Within HSE, Au3KLiNaP2 (space group R3m, rhombohedral) (remark: doubtful: it includes the strain energy of another functional's geometry) is found to have a ΔH_mix relative to KNa2Au3P2 (R-3m) and KLi2Au3P2 (R-3m) of 1.158 meV atom⁻¹.